[r2SCAN] orthorhombic ZnNa2Te2 (Ibam): calculated band-gap energy = 1.99 eV
[r2SCAN] CoNi3Ge4 (P21/m): calculated band-gap energy = 0.00 eV
[HSE06] orthorhombic Al4As2O9 (Pbam): calculated band-gap energy = 5.23 eV
[r2SCAN] tetragonal RuSc2 (I4/mmm): calculated band-gap energy = 0.00 eV